Relaxed structures from a DFT study of Cr at the Σ3 (112)[1-10] symmetric tilt grain boundary in fcc Cu

They can include metastable forms and reference structures, such as a clean host or a free molecule. Learned potentials proposed many of the starting structures, and made any amorphous part.

A slab (CrCu231, net moment 4.4 μB), relaxed in r2SCAN with the first 20 atoms held:
232
Lattice="5.0567 6.1932 0 -5.0567 6.1932 0 0 0 54.39" pbc="T T F"
Cu -2.526 3.67 26.237
Cu 0.003 3.67 26.237
Cu 2.531 3.67 26.237
Cu 0.003 9.863 26.237
Cu -3.79 5.796 26.675
Cu -1.262 5.796 26.675
Cu 1.267 5.796 26.675
Cu 3.795 5.796 26.675
Cu -1.262 1.969 27.656
Cu 1.267 1.969 27.656
Cu -1.262 8.162 27.656
Cu 1.267 8.162 27.656
Cu 0.003 0.103 28.703
Cu -1.262 4.193 28.675
Cu 1.267 4.193 28.675
Cu -2.526 6.297 28.703
Cu 0.003 6.297 28.703
Cu 2.531 6.297 28.703
Cu -1.262 10.386 28.675
Cu 1.267 10.386 28.675
Cu -1.277 10.107 6.387
Cu -1.277 3.725 6.463
Cu 1.293 3.703 6.457
Cu 1.21 9.897 6.458
Cu -2.57 5.717 7.085
Cu 0.016 5.717 7.085
Cu 2.502 5.817 7.095
Cu 0.001 12.011 7.095
Cr -1.277 7.869 7.545
Cu -1.277 1.641 7.767
Cu 1.212 1.628 7.775
Cu 1.29 7.822 7.775
Cu 2.512 3.733 8.545
Cu -0.01 9.926 8.546
Cu -2.543 3.687 8.556
Cu -0.012 3.687 8.556
Cu -3.795 5.81 9.275
Cu -1.277 5.794 9.258
Cu 1.24 5.81 9.276
Cu 3.779 5.81 9.268
Cu -0.015 1.667 10.004
Cu -2.534 7.869 9.971
Cu -0.019 7.869 9.971
Cu 2.518 7.86 10.005
Cu -1.276 3.737 10.73
Cu 1.254 3.739 10.723
Cu -1.276 9.935 10.716
Cu 1.251 9.932 10.723
Cu -2.537 5.806 11.454
Cu -0.013 5.806 11.454
Cu 2.517 5.801 11.458
Cu -0.01 11.995 11.458
Cu -1.274 1.67 12.191
Cu 1.257 1.674 12.182
Cu -1.274 7.868 12.175
Cu 1.251 7.867 12.182
Cu -2.539 3.737 12.913
Cu -0.008 3.736 12.913
Cu 2.521 3.735 12.912
Cu -0.012 9.928 12.912
Cu -3.801 5.801 13.646
Cu -1.273 5.801 13.645
Cu 1.255 5.801 13.646
Cu 3.783 5.798 13.648
Cu -0.007 1.67 14.375
Cu -2.535 7.863 14.372
Cu -0.009 7.863 14.372
Cu 2.52 7.863 14.375
Cu -1.271 3.733 15.102
Cu 1.258 3.733 15.102
Cu -1.271 9.925 15.104
Cu 1.257 9.926 15.102
Cu -2.534 5.795 15.834
Cu -0.007 5.795 15.835
Cu 2.522 5.795 15.835
Cu -0.006 11.989 15.835
Cu -1.27 1.666 16.562
Cu 1.259 1.666 16.561
Cu -1.27 7.859 16.561
Cu 1.258 7.859 16.561
Cu -2.533 3.728 17.296
Cu -0.005 3.728 17.297
Cu 2.523 3.728 17.297
Cu -0.005 9.922 17.297
Cu -3.796 5.79 18.024
Cu -1.268 5.79 18.025
Cu 1.26 5.79 18.024
Cu 3.788 5.79 18.024
Cu -0.003 1.662 18.747
Cu -2.531 7.855 18.747
Cu -0.003 7.855 18.747
Cu 2.525 7.855 18.747
Cu -1.267 3.724 19.496
Cu 1.262 3.724 19.496
Cu -1.267 9.918 19.496
Cu 1.262 9.918 19.496
Cu -2.53 5.785 20.211
Cu -0.002 5.785 20.211
Cu 2.527 5.785 20.211
Cu -0.002 11.978 20.211
Cu -1.265 1.658 20.929
Cu 1.263 1.658 20.929
Cu -1.265 7.851 20.929
Cu 1.263 7.851 20.929
Cu -2.529 3.719 21.703
Cu -0.001 3.719 21.703
Cu 2.528 3.719 21.703
Cu 0 9.912 21.703
Cu -3.792 5.776 22.392
Cu -1.264 5.776 22.392
Cu 1.265 5.776 22.392
Cu 3.793 5.776 22.392
Cu 0.001 1.653 23.105
Cu -2.527 7.846 23.105
Cu 0.001 7.847 23.105
Cu 2.53 7.847 23.105
Cu -1.262 3.712 23.931
Cu 1.266 3.712 23.931
Cu -1.262 9.905 23.931
Cu 1.266 9.905 23.931
Cu -2.526 5.764 24.555
Cu 0.002 5.764 24.556
Cu 2.531 5.764 24.556
Cu 0.002 11.957 24.556
Cu -1.261 1.649 25.266
Cu 1.268 1.649 25.266
Cu -1.261 7.842 25.266
Cu 1.268 7.842 25.266
Cu 0.004 2.363 29.819
Cu -2.525 8.556 29.82
Cu 0.004 8.556 29.819
Cu 2.532 8.556 29.82
Cu -3.789 6.605 30.742
Cu -1.26 6.605 30.742
Cu 1.268 6.605 30.742
Cu 3.797 6.605 30.742
Cu -2.523 4.521 31.042
Cu 0.005 4.521 31.042
Cu 2.533 4.521 31.043
Cu 0.005 10.714 31.042
Cu -1.259 2.551 32.006
Cu 1.269 2.551 32.006
Cu -1.259 8.744 32.006
Cu 1.269 8.744 32.006
Cu 0.004 0.495 32.82
Cu -2.525 6.688 32.82
Cu 0.004 6.688 32.82
Cu 2.532 6.688 32.82
Cu -1.261 4.625 33.36
Cu 1.267 4.625 33.36
Cu -1.261 10.818 33.36
Cu 1.267 10.818 33.36
Cu 0.003 2.587 34.194
Cu -2.526 8.781 34.194
Cu 0.003 8.781 34.194
Cu 2.531 8.781 34.194
Cu -3.791 6.709 34.951
Cu -1.262 6.709 34.951
Cu 1.266 6.709 34.951
Cu 3.794 6.709 34.951
Cu -2.528 4.649 35.604
Cu 0 4.649 35.604
Cu 2.529 4.649 35.604
Cu 0 10.842 35.604
Cu -1.264 2.593 36.381
Cu 1.264 2.593 36.381
Cu -1.264 8.787 36.381
Cu 1.264 8.787 36.381
Cu -0.002 0.525 37.117
Cu -2.53 6.719 37.117
Cu -0.002 6.719 37.117
Cu 2.527 6.719 37.117
Cu -3.795 4.658 37.817
Cu -1.267 4.658 37.817
Cu 1.262 4.658 37.817
Cu 3.79 4.658 37.817
Cu -0.002 2.597 38.567
Cu -2.531 8.79 38.566
Cu -0.002 8.79 38.566
Cu 2.526 8.79 38.567
Cu -3.796 6.725 39.299
Cu -1.268 6.725 39.299
Cu 1.261 6.725 39.299
Cu 3.789 6.725 39.299
Cu -2.533 4.663 40.017
Cu -0.005 4.663 40.017
Cu 2.524 4.663 40.017
Cu -0.005 10.857 40.017
Cu -1.27 2.602 40.752
Cu 1.259 2.602 40.752
Cu -1.27 8.795 40.752
Cu 1.259 8.795 40.752
Cu -0.006 0.536 41.484
Cu -2.535 6.729 41.484
Cu -0.006 6.729 41.484
Cu 2.522 6.729 41.484
Cu -3.799 4.667 42.214
Cu -1.271 4.667 42.214
Cu 1.258 4.667 42.214
Cu 3.786 4.667 42.214
Cu -0.007 2.605 42.941
Cu -2.535 8.798 42.941
Cu -0.007 8.798 42.941
Cu 2.522 8.798 42.941
Cu -3.801 6.734 43.672
Cu -1.272 6.734 43.672
Cu 1.256 6.734 43.672
Cu 3.784 6.734 43.672
Cu -2.538 4.665 44.409
Cu -0.009 4.665 44.409
Cu 2.519 4.665 44.409
Cu -0.009 10.858 44.409
Cu -1.274 2.609 45.128
Cu 1.254 2.609 45.128
Cu -1.274 8.802 45.128
Cu 1.254 8.802 45.128
Cu -0.01 0.509 45.841
Cu -2.539 6.702 45.841
Cu -0.01 6.702 45.841
Cu 2.518 6.702 45.841
Cu -1.275 4.651 46.64
Cu 1.254 4.651 46.64
Cu 3.782 4.651 46.64
Cu 1.254 10.844 46.64
Cu -0.01 2.607 47.295
Cu -2.538 8.8 47.295
Cu -0.01 8.8 47.295
Cu 2.519 8.8 47.295
Cu -3.802 6.774 47.924
Cu -1.274 6.774 47.924
Cu 1.255 6.774 47.924
Cu 3.783 6.774 47.924

A slab (CrCu231, net moment 4.4 μB), relaxed in r2SCAN with the first 20 atoms held:
232
Lattice="5.0567 6.1932 0 -5.0567 6.1932 0 0 0 54.39" pbc="T T F"
Cu -2.526 3.67 26.237
Cu 0.003 3.67 26.237
Cu 2.531 3.67 26.237
Cu 0.003 9.863 26.237
Cu -3.79 5.796 26.675
Cu -1.262 5.796 26.675
Cu 1.267 5.796 26.675
Cu 3.795 5.796 26.675
Cu -1.262 1.969 27.656
Cu 1.267 1.969 27.656
Cu -1.262 8.162 27.656
Cu 1.267 8.162 27.656
Cu 0.003 0.103 28.703
Cu -1.262 4.193 28.675
Cu 1.267 4.193 28.675
Cu -2.526 6.297 28.703
Cu 0.003 6.297 28.703
Cu 2.531 6.297 28.703
Cu -1.262 10.386 28.675
Cu 1.267 10.386 28.675
Cu -1.276 3.775 6.474
Cu 1.252 3.775 6.474
Cu -1.276 9.968 6.474
Cu 1.252 9.968 6.474
Cu -2.541 5.802 7.102
Cu -0.012 5.802 7.102
Cu 2.516 5.802 7.102
Cu -0.012 11.995 7.102
Cu -1.277 1.652 7.757
Cu 1.251 1.652 7.757
Cu -1.277 7.845 7.757
Cu 1.251 7.845 7.757
Cu -2.541 3.704 8.557
Cu -0.013 3.704 8.557
Cu 2.516 3.704 8.557
Cu -0.013 9.897 8.557
Cu -3.805 5.804 9.269
Cu -1.277 5.804 9.269
Cu 1.252 5.804 9.269
Cu 3.78 5.804 9.269
Cu -0.012 1.667 9.988
Cu -2.54 7.861 9.988
Cu -0.012 7.861 9.988
Cu 2.517 7.861 9.988
Cu -1.275 3.737 10.726
Cu 1.254 3.737 10.726
Cu -1.275 9.93 10.726
Cu 1.254 9.93 10.726
Cu -2.538 5.801 11.456
Cu -0.009 5.801 11.456
Cu 2.519 5.801 11.456
Cu -0.009 11.994 11.456
Cu -1.273 1.67 12.181
Cu 1.255 1.67 12.181
Cu -1.273 7.864 12.181
Cu 1.255 7.864 12.181
Cu -2.537 3.734 12.915
Cu -0.009 3.734 12.915
Cu 2.519 3.734 12.915
Cu -0.009 9.927 12.915
Cu -3.801 5.798 13.647
Cu -1.272 5.798 13.647
Cu 1.256 5.798 13.647
Cu 3.784 5.798 13.647
Cu -0.007 1.668 14.373
Cu -2.535 7.861 14.373
Cu -0.007 7.861 14.373
Cu 2.521 7.861 14.373
Cu -1.27 3.731 15.104
Cu 1.258 3.731 15.104
Cu -1.27 9.924 15.104
Cu 1.258 9.924 15.104
Cu -2.534 5.793 15.835
Cu -0.005 5.793 15.835
Cu 2.523 5.793 15.835
Cu -0.005 11.987 15.835
Cu -1.269 1.664 16.562
Cu 1.259 1.664 16.561
Cu -1.269 7.857 16.561
Cu 1.259 7.857 16.562
Cu -2.533 3.727 17.298
Cu -0.005 3.727 17.298
Cu 2.524 3.727 17.298
Cu -0.004 9.92 17.298
Cu -3.796 5.788 18.024
Cu -1.267 5.788 18.024
Cu 1.261 5.788 18.024
Cu 3.789 5.788 18.024
Cu -0.002 1.66 18.747
Cu -2.531 7.853 18.747
Cu -0.002 7.853 18.747
Cu 2.526 7.853 18.747
Cu -1.266 3.723 19.496
Cu 1.263 3.723 19.496
Cu -1.266 9.916 19.496
Cu 1.262 9.916 19.496
Cu -2.53 5.784 20.211
Cu -0.001 5.784 20.212
Cu 2.527 5.784 20.211
Cu -0.001 11.977 20.212
Cu -1.265 1.656 20.929
Cu 1.264 1.656 20.929
Cu -1.265 7.85 20.929
Cu 1.264 7.85 20.929
Cu -2.528 3.717 21.703
Cu 0 3.717 21.703
Cu 2.528 3.717 21.703
Cu 0 9.911 21.703
Cu -3.792 5.775 22.392
Cu -1.263 5.775 22.392
Cu 1.265 5.775 22.392
Cu 3.793 5.775 22.392
Cu 0.002 1.652 23.105
Cu -2.527 7.846 23.105
Cu 0.002 7.846 23.105
Cu 2.53 7.846 23.105
Cu -1.262 3.711 23.931
Cu 1.266 3.711 23.931
Cu -1.262 9.905 23.931
Cu 1.266 9.905 23.931
Cu -2.526 5.763 24.556
Cu 0.003 5.763 24.556
Cu 2.531 5.763 24.556
Cu 0.003 11.956 24.556
Cu -1.26 1.648 25.266
Cu 1.268 1.648 25.266
Cu -1.26 7.841 25.266
Cu 1.268 7.841 25.266
Cu 0.004 2.363 29.819
Cu -2.525 8.557 29.82
Cu 0.004 8.557 29.819
Cu 2.532 8.557 29.819
Cu -3.788 6.605 30.742
Cu -1.26 6.605 30.742
Cu 1.268 6.605 30.742
Cu 3.797 6.605 30.742
Cu -2.523 4.521 31.042
Cu 0.005 4.521 31.042
Cu 2.534 4.521 31.042
Cu 0.005 10.715 31.042
Cu -1.259 2.552 32.006
Cu 1.269 2.552 32.006
Cu -1.259 8.745 32.006
Cu 1.269 8.745 32.006
Cu 0.004 0.496 32.82
Cu -2.525 6.689 32.82
Cu 0.004 6.689 32.82
Cu 2.532 6.689 32.82
Cu -1.262 4.626 33.359
Cu 1.267 4.626 33.359
Cu -1.261 10.819 33.359
Cu 1.267 10.819 33.359
Cu 0.003 2.589 34.194
Cu -2.526 8.782 34.193
Cu 0.003 8.782 34.194
Cu 2.531 8.782 34.194
Cu -3.791 6.71 34.951
Cu -1.263 6.71 34.951
Cu 1.266 6.711 34.95
Cu 3.794 6.711 34.95
Cu -2.528 4.65 35.604
Cu 0 4.65 35.603
Cu 2.529 4.65 35.603
Cu 0.001 10.843 35.603
Cu -1.264 2.595 36.38
Cu 1.264 2.595 36.379
Cu -1.264 8.788 36.379
Cu 1.264 8.788 36.38
Cu -0.001 0.527 37.117
Cu -2.53 6.72 37.118
Cu -0.002 6.72 37.117
Cu 2.527 6.72 37.117
Cu -3.795 4.659 37.816
Cu -1.267 4.659 37.816
Cu 1.262 4.66 37.815
Cu 3.79 4.66 37.815
Cu -0.001 2.599 38.565
Cu -2.531 8.792 38.566
Cu -0.004 8.792 38.565
Cu 2.526 8.792 38.565
Cu -3.796 6.727 39.3
Cu -1.268 6.727 39.3
Cu 1.261 6.727 39.298
Cu 3.79 6.727 39.298
Cu -2.533 4.666 40.015
Cu -0.004 4.665 40.015
Cu 2.524 4.666 40.015
Cu -0.005 10.859 40.015
Cu -1.268 2.604 40.749
Cu 1.258 8.797 40.749
Cu 1.26 2.604 40.753
Cu -1.271 8.798 40.753
Cu -0.006 0.539 41.485
Cu -2.534 6.733 41.487
Cu -0.007 6.732 41.485
Cu 2.522 6.731 41.482
Cu -3.799 4.67 42.209
Cu -1.27 4.67 42.209
Cu 1.26 4.669 42.212
Cu 3.784 4.669 42.212
Cu -0.004 2.608 42.941
Cu -2.535 8.801 42.949
Cu -0.01 8.801 42.941
Cu 2.522 8.799 42.931
Cu -3.798 6.74 43.677
Cu -1.274 6.739 43.676
Cu 1.255 6.733 43.67
Cu 3.786 6.734 43.67
Cu -2.537 4.671 44.398
Cu -0.011 4.668 44.4
Cu 2.52 4.666 44.412
Cu -0.007 10.861 44.4
Cu -1.276 2.605 45.113
Cu 1.263 2.616 45.15
Cu -1.282 8.809 45.15
Cu 1.258 8.798 45.113
Cu 0.001 0.524 45.839
Cu -0.02 6.717 45.839
Cu 2.519 6.704 45.838
Cu -2.538 6.709 45.867
Cu -1.284 4.631 46.615
Cu 1.222 4.676 46.624
Cu 3.815 4.676 46.625
Cu 1.264 10.824 46.615
Cu -0.051 2.59 47.302
Cu 0.033 8.783 47.302
Cu 2.519 8.788 47.293
Cr -2.537 8.844 47.538
Cu 1.268 6.757 47.934
Cu 3.771 6.758 47.934
Cu -3.839 6.687 47.953
Cu -1.235 6.686 47.953

A slab (CrCu231, net moment 4.6 μB), relaxed in r2SCAN with the first 20 atoms held:
232
Lattice="5.0567 6.1932 0 -5.0567 6.1932 0 0 0 54.39" pbc="T T F"
Cu -2.526 3.67 26.237
Cu 0.003 3.67 26.237
Cu 2.531 3.67 26.237
Cu 0.003 9.863 26.237
Cu -3.79 5.796 26.675
Cu -1.262 5.796 26.675
Cu 1.267 5.796 26.675
Cu 3.795 5.796 26.675
Cu -1.262 1.969 27.656
Cu 1.267 1.969 27.656
Cu -1.262 8.162 27.656
Cu 1.267 8.162 27.656
Cu 0.003 0.103 28.703
Cu -1.262 4.193 28.675
Cu 1.267 4.193 28.675
Cu -2.526 6.297 28.703
Cu 0.003 6.297 28.703
Cu 2.531 6.297 28.703
Cu -1.262 10.386 28.675
Cu 1.267 10.386 28.675
Cu -1.277 3.774 6.472
Cu 1.252 3.774 6.472
Cu -1.277 9.967 6.472
Cu 1.252 9.967 6.472
Cu -2.541 5.801 7.1
Cu -0.013 5.801 7.1
Cu 2.516 5.801 7.1
Cu -0.013 11.994 7.1
Cu -1.278 1.651 7.755
Cu 1.251 1.651 7.755
Cu -1.278 7.844 7.755
Cu 1.251 7.844 7.755
Cu -2.542 3.703 8.555
Cu -0.013 3.703 8.555
Cu 2.515 3.702 8.555
Cu -0.013 9.896 8.555
Cu -3.806 5.803 9.268
Cu -1.277 5.803 9.268
Cu 1.251 5.803 9.268
Cu 3.779 5.803 9.268
Cu -0.012 1.666 9.986
Cu -2.541 7.859 9.986
Cu -0.012 7.859 9.986
Cu 2.516 7.859 9.986
Cu -1.275 3.735 10.725
Cu 1.253 3.735 10.725
Cu -1.275 9.929 10.725
Cu 1.253 9.929 10.725
Cu -2.538 5.8 11.455
Cu -0.01 5.8 11.455
Cu 2.518 5.8 11.455
Cu -0.01 11.993 11.455
Cu -1.274 1.669 12.18
Cu 1.255 1.669 12.18
Cu -1.274 7.862 12.18
Cu 1.255 7.862 12.18
Cu -2.538 3.733 12.914
Cu -0.009 3.733 12.914
Cu 2.519 3.733 12.914
Cu -0.009 9.926 12.914
Cu -3.801 5.797 13.646
Cu -1.273 5.797 13.646
Cu 1.255 5.797 13.646
Cu 3.784 5.797 13.646
Cu -0.007 1.667 14.372
Cu -2.536 7.86 14.372
Cu -0.007 7.86 14.372
Cu 2.521 7.86 14.372
Cu -1.271 3.73 15.103
Cu 1.258 3.73 15.103
Cu -1.271 9.923 15.103
Cu 1.258 9.923 15.103
Cu -2.534 5.792 15.834
Cu -0.006 5.793 15.834
Cu 2.523 5.792 15.834
Cu -0.006 11.986 15.834
Cu -1.27 1.663 16.561
Cu 1.259 1.663 16.561
Cu -1.269 7.856 16.561
Cu 1.259 7.856 16.561
Cu -2.533 3.726 17.297
Cu -0.005 3.726 17.297
Cu 2.523 3.726 17.297
Cu -0.005 9.919 17.297
Cu -3.796 5.788 18.023
Cu -1.268 5.788 18.023
Cu 1.26 5.788 18.023
Cu 3.789 5.788 18.023
Cu -0.003 1.659 18.746
Cu -2.531 7.853 18.746
Cu -0.003 7.853 18.746
Cu 2.526 7.853 18.746
Cu -1.266 3.722 19.495
Cu 1.262 3.722 19.495
Cu -1.266 9.915 19.495
Cu 1.262 9.915 19.495
Cu -2.53 5.783 20.211
Cu -0.002 5.783 20.211
Cu 2.527 5.783 20.211
Cu -0.002 11.976 20.211
Cu -1.265 1.656 20.929
Cu 1.263 1.656 20.929
Cu -1.265 7.849 20.929
Cu 1.263 7.849 20.929
Cu -2.529 3.717 21.702
Cu 0 3.717 21.702
Cu 2.528 3.717 21.702
Cu 0 9.91 21.702
Cu -3.792 5.774 22.392
Cu -1.264 5.774 22.392
Cu 1.265 5.774 22.392
Cu 3.793 5.774 22.392
Cu 0.001 1.652 23.105
Cu -2.527 7.845 23.105
Cu 0.002 7.845 23.105
Cu 2.53 7.845 23.105
Cu -1.262 3.711 23.931
Cu 1.266 3.711 23.931
Cu -1.262 9.904 23.931
Cu 1.266 9.904 23.931
Cu -2.526 5.763 24.555
Cu 0.002 5.763 24.555
Cu 2.531 5.763 24.555
Cu 0.002 11.956 24.556
Cu -1.261 1.648 25.266
Cu 1.268 1.648 25.266
Cu -1.261 7.841 25.266
Cu 1.268 7.841 25.266
Cu 0.004 2.363 29.82
Cu -2.525 8.556 29.82
Cu 0.004 8.556 29.82
Cu 2.532 8.556 29.82
Cu -3.789 6.604 30.742
Cu -1.26 6.604 30.742
Cu 1.268 6.604 30.742
Cu 3.797 6.604 30.742
Cu -2.523 4.52 31.044
Cu 0.005 4.52 31.044
Cu 2.533 4.52 31.044
Cu 0.005 10.713 31.044
Cu -1.259 2.549 32.007
Cu 1.269 2.549 32.007
Cu -1.259 8.742 32.006
Cu 1.269 8.742 32.007
Cu 0.004 0.493 32.82
Cu -2.525 6.686 32.82
Cu 0.004 6.686 32.82
Cu 2.532 6.686 32.82
Cu -1.262 4.622 33.361
Cu 1.267 4.622 33.361
Cu -1.262 10.816 33.361
Cu 1.267 10.816 33.361
Cu 0.002 2.584 34.195
Cu -2.526 8.778 34.195
Cu 0.003 8.778 34.195
Cu 2.531 8.778 34.195
Cu -3.791 6.706 34.952
Cu -1.262 6.706 34.952
Cu 1.266 6.706 34.952
Cu 3.794 6.706 34.952
Cu -2.528 4.645 35.605
Cu 0 4.645 35.605
Cu 2.528 4.645 35.605
Cu 0 10.838 35.605
Cu -1.264 2.589 36.383
Cu 1.264 2.59 36.381
Cu -1.264 8.783 36.381
Cu 1.264 8.783 36.381
Cu -0.001 0.521 37.119
Cu -2.53 6.715 37.119
Cu -0.002 6.715 37.119
Cu 2.526 6.715 37.119
Cu -3.795 4.654 37.818
Cu -1.267 4.654 37.819
Cu 1.261 4.654 37.818
Cu 3.79 4.654 37.817
Cu -0.001 2.593 38.568
Cu -2.53 8.786 38.567
Cu -0.003 8.786 38.567
Cu 2.525 8.786 38.568
Cu -3.794 6.721 39.301
Cu -1.268 6.721 39.303
Cu 1.259 6.721 39.301
Cu 3.789 6.721 39.298
Cu -2.533 4.659 40.019
Cu -0.005 4.659 40.019
Cu 2.524 4.658 40.016
Cu -0.005 10.851 40.017
Cu -1.27 2.598 40.751
Cu 1.261 2.597 40.755
Cu -1.27 8.79 40.754
Cu 1.256 8.79 40.755
Cu -0.005 0.531 41.481
Cu -2.534 6.725 41.491
Cu -0.007 6.725 41.491
Cu 2.521 6.724 41.481
Cu -3.803 4.663 42.214
Cu -1.271 4.663 42.216
Cu 1.261 4.663 42.214
Cu 3.786 4.66 42.214
Cu -0.004 2.599 42.937
Cu -0.01 8.793 42.95
Cu 2.518 8.792 42.937
Cu -2.532 8.793 42.95
Cu -3.8 6.73 43.675
Cu -1.272 6.729 43.686
Cu 1.255 6.73 43.675
Cu 3.784 6.721 43.658
Cu -2.546 4.662 44.4
Cu 0 4.662 44.401
Cu 2.521 4.656 44.418
Cu -0.011 10.85 44.418
Cu -1.274 2.589 45.105
Cu 1.254 2.607 45.134
Cu -1.274 8.793 45.147
Cu 1.255 8.8 45.134
Cu -0.016 0.505 45.828
Cu 2.524 6.699 45.828
Cu -2.532 6.701 45.87
Cu -0.017 6.701 45.87
Cu -1.275 4.619 46.567
Cu 3.782 4.645 46.654
Cu -3.795 4.665 46.662
Cu 1.245 4.665 46.662
Cu -0.019 2.626 47.293
Cu -2.542 8.792 47.306
Cu -0.006 8.792 47.306
Cu 2.528 8.819 47.294
Cu -3.873 6.798 47.928
Cu 1.326 6.798 47.928
Cu 3.783 6.783 47.921
Cr -1.273 6.624 48.188
